DFT results

crystal, symmetry, theory, result
monoclinic Zn7Al3, C2/m, DFT-r2SCAN, reflectance at 450 nm 81 %; reflectance at 550 nm 72 %; reflectance at 633 nm 89 %; reflectance at 650 nm 92 %
orthorhombic LiHSeO3, P212121, DFT-r2SCAN, C11 28.7 GPa; C12 18.4 GPa; C13 10.8 GPa; C22 45.9 GPa; C23 12.6 GPa; C33 64.2 GPa
tetragonal Zr2CuAg, P4mm, DFT-r2SCAN, "Zr 4d orbital occupancy per atom 3.1; zirconium 4d band centre (filled states only, Fermi level at zero) -1.66 eV; Cu 3d orbital occupancy per atom 9.7; copper 3d band centre (filled states only, Fermi level at zero) -3.23 eV; Ag 4d orbital occupancy per atom 9.7; silver 4d band centre (filled states only, Fermi level at zero) -5.59 eV"
orthorhombic KTh2Se6, Immm, r2SCAN+rVV10, real part ε_1 of the complex permittivity for 633 nm light 3.5; imaginary permittivity ε″ at 633 nm 1.8
orthorhombic LaZrS3, Cmcm, DFT-r2SCAN, principal component of the electric field gradient at the lanthanum site -4.95 ×10²¹ V/m²; electric field gradient asymmetry η at the lanthanum nucleus 0.43; La quadrupolar coupling constant C_Q (absolute value) 24.7 MHz; frequency of the uppermost La NQR line 5.19 MHz; principal component of the electric field gradient at the zirconium site -2.73 ×10²¹ V/m²; electric field gradient asymmetry η at the zirconium nucleus 0.38
triclinic C14H9Cl2NO5, P-1, r2SCAN+rVV10, N 2p orbital occupancy per atom 1.8; occupied N 2p band center relative to the valence band maximum -7.82 eV; Cl 3p orbital occupancy per atom 5.0; occupied Cl 3p band center relative to the valence band maximum -3.06 eV
rhombohedral ZnBeSe2, R3m, DFT-r2SCAN, m_h (∥ ab) 0.42 m₀; effective hole mass along the crystallographic c axis 1.7 m₀
tetragonal Hf5TiFe4, P4/mmm, DFT-r2SCAN, "Hf 5d orbital occupancy per atom 3.2; hafnium 5d band centre (filled states only, Fermi level at zero) -2.23 eV; Ti 3d orbital occupancy per atom 2.9; titanium 3d band centre (filled states only, Fermi level at zero) -1.13 eV; Fe 3d orbital occupancy per atom 6.9; iron 3d band centre (filled states only, Fermi level at zero) -1.65 eV"